Calculations on the (010) surface of IrCoNiAl3 (Amm2) (8.2 Å film) with HSE yield a calculated bandgap energy of 0.00 eV. With BEEF-vdW, we obtain for As substituting for Ge (3-fold site) in La3Co2Ge4 (C2/m) (1 in 12) an average DOS within approximately ±0.4 eV of the Fermi level of 0.696 states/eV per atom.